Simulation summary

r2SCAN predicts that Y2Rh2In (C2/m) has a DOS within ~0.4 eV of EF of 0.604 states/eV per atom.
r2SCAN gives lead substituting for hafnium (Pb_Hf) in HfNb₅C₃N₃ (P3m1) (1-in-4 replacement) a DOS within ~0.4 eV of EF of 0.319 states/eV per atom.
PBEsol predicts that Y8Ge3SbTe4 (R-3m) has a DOS within ~0.4 eV of EF of 0.228 states/eV per atom.
r²SCAN+SOC gives a 2D sheet of LaTe₂S a DOS within ~0.4 eV of EF of 0.173 states/eV per atom.